Computed values

Within PBE, Pd substituting for Li (3-fold site) in Li2HfWO6 (R3) (1 in 8) is found to have a substitution energy of 5.48 eV.
Within PET-OMAD-S (machine-learned potential), the point defect Mo_{Ta}^0 in TaMoSe4 (P-6m2, #187) (24-atom simulation cell, with respect to the elemental phases) (remark: doubtful: it includes the strain energy of another functional's geometry) is found to have a formation energy of 0.33 eV.
Cs4Sn3PbCl12 (Im-3m, #229) was studied in PBE+D3(BJ) (remark: doubtful: it includes the strain energy of another functional's geometry), where its formation energy equals -1.73 eV per atom.
Sb substituting for Si (8-fold site) in LaMg4Si3 (P4/mmm) (1 in 12) was studied in PET-OMat-S (machine-learned potential), where its substitution energy equals 0.09 eV.
A 2D sheet of BaBi2O4 was studied in rSCAN, where its electron affinity equals 1.83 eV.
The (11-20) surface of Sn2GeSi (R3m, #160) (H-capped slab of thickness 8.6 Å) was studied in RPBE (remark: doubtful: it includes the strain energy of another functional's geometry), where its surface energy relative to the bulk and H2 molecules equals 0.339 J/m².
Within rev-vdW-DF2, the point defect Sb_{Pt} in PtPdS4 (P2/m, #10) (1 of 4 replaced) is found to have a density of states within about 0.4 eV of the Fermi level of 0.275 states/eV per atom.
Within PBE, Ba3SrSn4O12 (P-42m, #111) is found to have a formation energy of -2.17 eV per atom.
A neutral Cu interstitial in Pb6SiO8 (P63mc) (30-atom cell) was studied in PBEsol, where its largest shift of a host atom equals 0.535 Å.
Within HSE06, the (11-20) surface of ZnInAlS4 (R3m, #160) (5.9 Å thick film) (remark: doubtful: the cells may differ in a second way, such as a distortion that only some of them made, so their differences needn't come from the stated change) is found to have a theoretical band gap of 2.33 eV.
The (001) surface of HfTi2N3 (Immm) (18.5 Å film) was studied in PBE, where its work function equals 3.25 eV.
Pb substituting for In in InAlN2 (I-42d) (under +1.2% of biaxial strain in the (001) plane (on the ordered crystal's own axes), 1 in 8) was studied in LDA (remark: doubtful), where its net spin moment of the cell equals 0.110 μB and its largest spin moment on one atom equals 0.036 μB.
Within PBE, the point defect Va_{Ti}^0 (site 2 of 2) in Ba2SrTi3O9 (Pmm2, #25) (simulation box of 30 atoms) (remark: doubtful) is found to have a net spin moment of the cell of 3.983 μB.
Within PBE, the (11-20) surface of Al2NP (R3m, #160) (8.6 Å thick film) is found to have an ionization potential of 4.98 eV.
A neutral In-on-Zn antisite in rhombohedral ZnIn2S4 (R3m) (28-atom cell, from the pure elements) was studied in PET-OMat-S (machine-learned potential) (remark: doubtful: it includes the strain energy of another functional's geometry), where its formation energy equals 0.02 eV.
Within PBE, the (010) surface of GeSiO4 (Pc, #7) (7.1 Å thick film) is found to have an electron affinity of 5.02 eV.
Within r2SCAN, the (110) surface of MnRhP4 (P2/m, #10) (9.7 Å thick film) is found to have a net magnetic moment of 0.17 μB per atom.
Within MACE-MPA-0 (machine-learned potential), Pb3C2Ge (P3m1, #156) is found to have a volume of 22.6 Å³ per atom.
Within PBEsol, S-phase MgCuAl2 is found to have a density of states within about 0.2 eV of the Fermi level of 0.282 states/eV per atom.
Within PBE, HfZrGe2O8 (Pm, #6) is found to have a volume of 18.7 Å³ per atom.
The (11-20) surface of CoFe (P-6m2, #187) (4.9 Å thick film) was studied in PBE (remark: doubtful), where its surface energy equals 3.30 J/m².
BiSbSeTe2 (R3m, #160) was studied in PBE+D3 (remark: doubtful: the gap is so narrow that the bands may be inverted), where its hole mass (harmonic mean over directions) equals 0.077 m_e.
Within PBEsol, the (110) surface of GdS (Fm-3m) (5.9 Å film) (remark: not the ground state) is found to have a work function of 2.76 eV.
Within HSEsol, ScInSi2O7 (C2) is found to have a theoretical band gap of 5.54 eV.